Crystal; Symmetry; Case; Functional; Remark; Result
Ti2MoSi2; P4/mbm; using the V2MoSi2 cell parameters; DFT-PBEsol; -; density of electronic states g(E) within roughly 0.2 eV on either side of the Fermi level 0.461 states/eV per atom
NaLiZnTe2; P3m1; +1.5% biaxial strain in the (0001) plane; DFT-HSE06; -; average electron effective mass 0.14 m_0
NbB12; Fm-3m; -; DFT-r2SCAN; -; "density of electronic states g(E) within roughly 0.4 eV on either side of the Fermi level 0.140 states/eV per atom; Hill-averaged shear modulus GH 184.0 GPa; Young's modulus (Voigt–Reuss–Hill average) 440.7 GPa; stiffness matrix element C11 393.6 GPa; stiffness matrix element C12 167.2 GPa; stiffness matrix element C44 254.9 GPa"
Hf3Ru2Ni; I4/mmm; 67% unlike-species pairs, I4/mmm ordering; DFT-PBEsol; -; "density of electronic states g(E) within roughly 0.4 eV on either side of the Fermi level 0.642 states/eV per atom; Hill-averaged shear modulus GH 71.45 GPa; Young's modulus (Voigt–Reuss–Hill average) 190.9 GPa; maximum zone-centre phonon frequency ω_max of the modelled cell 205.0 cm^-1; ΔE relative to the P4/mmm configuration 15.15 meV atom⁻¹; Poisson's ratio (Hill) 0.336"
ordered Cd0.25Zn0.75Se; P-4m2; -; DFT-HSE06; -; heat of formation -0.83 eV per atom
CaCoRuGe2; I-4m2; -; MACE-MPA-0 (machine-learned potential); -; heat of formation -0.51 eV per atom
Ru4CuAl3; P4/mmm; -; MACE-MPA-0 (machine-learned potential); -; volume 13.5 Å3/atom
PtGe4; P3121; -; DFT (LDA); doubtful: the average over energy may be far from the value at the Fermi level itself, and can even change the other way; density of electronic states g(E) within roughly 0.4 eV on either side of the Fermi level 0.266 states/eV per atom
VPt7; Fm-3m; -; LAK; doubtful; net spin moment 0.14 Bohr magnetons per atom
HfWSe4; P2/m; (001) in-plane biaxial strain of +1.5%; r2SCAN+rVV10; -; "maximum distance from Hf to its first-shell neighbors 2.656 Å; (001) out-of-plane strain -0.860 %"
H4FeO2Br2; C2/m; -; DFT-PBEsol; -; heat of formation -0.91 eV per atom
Ta3TiRh4Cu16; P-43m; at 2 GPa; BEEF-vdW; -; density of electronic states g(E) within roughly 0.4 eV on either side of the Fermi level 0.468 states/eV per atom
Li9Mg2CdO3; P-3m1; -; DFT-r2SCAN; -; volume 13.6 Å3/atom
NiPd2CuSn4; C2/m; -; PET-MAD-S 1.6 (machine-learned potential); -; volume 18.9 Å3/atom
Sr4Sb2S; I4/mmm; -; HSEsol; -; volume 35.9 Å3/atom
Ag3CuS2; I41/a; ε_biax = +1.6% in the (001) plane, all other strains zero; DFT-PBEsol; doubtful; extinction coefficient at 589 nm 1.278